intermetallic Y$_{3}$Pd$_{3}$Ag$_{2}$ (space group No. 193), neutral silver antisite on the yttrium site, 32-atom supercell by GGA-PBEsol → mean density of states in a window of roughly ±0.4 eV centred on E$_{F}$ 0.589 states/eV per atom
1T-VS$_{2}$, tantalum on the vanadium site, sublattice concentration 1/9 by r2SCAN+D3(BJ) → mean density of states in a window of roughly ±0.4 eV centred on E$_{F}$ 0.481 states/eV per atom, electron spin polarization in an energy window around E$_{F}$ 77.06 %, total spin moment per cell 8.968 μ_B, maximum spin magnetic moment on a single atom 1.198 μ_B
intermetallic Pd$_{5}$Ni$_{3}$ (space group No. 123), silver on the nickel site (site 1 of 2), Ag doping level: 8.33% by r²SCAN (remark: doubtful: the cell isn't fully relaxed) → mean density of states in a window of roughly ±0.4 eV centred on E$_{F}$ 0.931 states/eV per atom, electron spin polarization in an energy window around E$_{F}$ -61.46 %, total spin moment per cell 15.97 μ_B, maximum spin magnetic moment on a single atom 1.058 μ_B
intermetallic Ba$_{4}$Pb$_{2}$Bi$_{5}$ (space group No. 10) by GGA-PBEsol → mean density of states in a window of roughly ±0.4 eV centred on E$_{F}$ 0.499 states/eV per atom, G$_{Hill}$ 15.51 GPa, Young's modulus E in the Hill approximation 40.43 GPa, maximum phonon frequency at Γ (simulation cell) 117.7 1/cm, ν$_{H}$ 0.303, longitudinal wave velocity of the polycrystalline aggregate 2.602 km/s